First-principles data

Q: What does vdW-DF2 give for HfN₄Zr₃ [C2/m] (uniaxial strain ∥ [100]: -1.5%)?
A: The cell volume per atom is 12.7 A^3/atom.